At the r²SCAN level, TiPdGe (titanium palladium germanide) (Pnma) shows an area-weighted mean surface energy from the Wulff construction of 1.73 J/m^2, a Wulff area fraction of the main facet family of 30 %, an equilibrium morphology flatness of 1.07, an elongation of the Wulff shape of 1.06, a sphericity of the Wulff shape of 0.94 and a formation energy of a 5 nm nanoparticle of -0.521 eV/atom.
According to r²SCAN, kappa-phase Mo₄Zr₉B has a magnetic moment of 0.0 μB per atom.
At the HSE06 level, VIr₂Ti₆Sr₇O₂₄ (P1) shows a calculated band-gap energy of 1.4 eV.
At the HSE06 level, Cd2SnO4 (Pbam) shows a calculated band-gap energy of 2.1 eV.
According to r²SCAN, the (001) face of Hg₄Te₃Se (I4̄2m) has an adsorption energy of intact CH₄ (r²SCAN) of -0.07 eV.
According to HSE06, MoIn₈Cd₇Cs₈F₄₈ (Cm) has a calculated band-gap energy of 0.0 eV.
At the HSE06 level, ZnNa₂SiO₄ (Pc) shows a calculated minimum vertical gap between the valence and conduction bands of 5.37 eV.
At the HSEsol level, Al₈Cd₇HgSb₈Te₈ (P1) shows a calculated energy gap including spin-orbit interaction of 1.45 eV, a volumetric mass density of 5.35 g/cm^3 and a ΔE vs. competing phases of 14 meV/atom.